DFT results

compound; symmetry; functional; reflectance (450 nm) [%]; reflectance (550 nm) [%]; reflectance (633 nm) [%]; reflectance (650 nm) [%]
Li5Sn2; R-3m; DFT (r2SCAN); 42; 38; 33; 32
RuY₆Zn₅; Cmmm; DFT (r2SCAN); 48; 49; 47; 47
Cu₂PdSr₂; C2/m; DFT (r2SCAN); 45; 48; 50; 50
Au₂BaBi₂; P4/nmm; r2SCAN+rVV10; 46; 52; 54; 55
SrNiGe; C2/m; DFT (r2SCAN); 37; 42; 48; 49
Mg₃PdSr; P2₁/m; DFT (r2SCAN); 65; 73; 78; 78
PTi; P6₃/mmc; DFT (r2SCAN); 44; 48; 53; 54
AuSn₂Te; R-3m; r2SCAN+rVV10; 78; 80; 77; 77